Computed values

When one N2 molecule on free-standing monolayer h-BN with a divacancy (chemisorbed) is calculated with r2SCAN+rVV10 (remark: bonds of the sheet break open; one such state, which may not be the lowest), the center-of-mass distance from the midplane of the sheet is 0.25 Å, the in-plane radial distance r of the center of mass from the defect center is 0.03 Å, the acute angle of the molecular axis to the layer normal is 71 deg, the molecular Bader charge is -1.50 e, the minimum distance between N of the molecule and B of the sheet is 1.45 Å and the minimum molecule-to-sheet N–N distance is 1.48 Å.